DFT results

[GGA-PBEsol] CrCo2Ge [P4/mmm], -1.6% biaxial strain in the (110) plane: strain normal to the (110) plane = 2.099 %
[EV93] Cd2NF [I4_1/amd]: density of states within about 0.2 eV of the Fermi level = 0.096 states/eV per atom
[HSE06+D3(BJ)] C10H10Br4N2Zn [P2_1/c], on the lattice of C10H10Cl4N2Zn (remark: doubtful): hole mass (harmonic mean over directions) = 3.669 m_e
[HSE] PtCu15 [P-6m2]: volume = 12.3 Å³ per atom
[HSE] Y6FeBi2 [P-62m], on the lattice of Y6FeSb2: density of states within about 0.2 eV of the Fermi level = 0.537 states/eV per atom, spin polarisation near the Fermi level = 54.64 %, largest spin moment on one atom = 2.858 μB
[HSE] BaSrCa2S8 [P422] (remark: doubtful: two programs disagree under PBEsol): electron effective mass = 0.55 electron masses
[r²SCAN] HfZr2S2Te3Se [P1], Cm order with 44% unlike pairs: density of states within about 0.4 eV of the Fermi level = 0.183 states/eV per atom
[OFR2] Ta2Ni3 [P4/nmm] (remark: doubtful: it includes the strain energy of another functional's geometry): formation energy = -0.30 eV per atom
[MEAM (force field)] Mn3Fe2Co2 [R3m], +0.5% biaxial strain in the (0001) plane: volume = 11.8 Å³ per atom
[r²SCAN] Mg2Hg6S5Se3 [P3m1], -1.2% biaxial strain in the (11-20) plane: lattice constant a = 4.203 Å, lattice constant c = 27.11 Å, density = 6.519 g/cm³, mean distance to the nearest neighbour = 2.541 Å, shortest distance from Se to its first shell of neighbours = 2.552 Å, longest distance from Se to its first shell of neighbours = 2.671 Å
[MS0] Sr3FeRuO8 [R3m]: density of states within about 0.4 eV of the Fermi level = 0.290 states/eV per atom, spin polarisation near the Fermi level = -19.94 %, largest spin moment on one atom = 2.794 μB
[GGA-PBEsol] In6WO12 [R-3], +1.8% shear strain between [1-100] and [0001]: hole mass (harmonic mean over directions) = 3.470 m_e, energy relative to the unstrained cell = 0.942 meV/atom, shear stress = 1.367 GPa
[HSE06@PBE] ZnAl2SnN4 [Pm], +1% biaxial strain in the (001) plane: calculated band gap = 2.14 eV
[HSE] Cs2TiClBr5 [I4mm], on the lattice of Cs2HfClBr5: calculated smallest direct gap = 2.877 eV
[PET-MAD-S 1.6 (machine-learned potential)] Ag3InGa2Se6 [I-4]: formation energy = -0.54 eV per atom
[MACE-MPA-0 (machine-learned potential)] CuInSnTe4 [Imma]: lowest optical phonon at the zone centre (negative if imaginary) = 14.37 cm⁻¹